Simulation summary

- AlN (P63mc) with Ge on 2.78% of the Al sites (1.3×10²¹ cm⁻³), periodic array of neutral dopants, at the undoped r2SCAN lattice, no spin-orbit coupling: r²SCAN (remark: not checked against measurements) mean energy of the majority-spin Ge p level in the conduction band (above the valence band edge) 5.73 eV, bottom of the majority-spin Ge p level in the conduction band (above the valence band edge) 5.48 eV, top of the majority-spin Ge p level in the conduction band (above the valence band edge) 6.14 eV, filling of the majority-spin Ge p level in the conduction band 0.0 %, share on Ge of the majority-spin Ge p level in the conduction band 28 %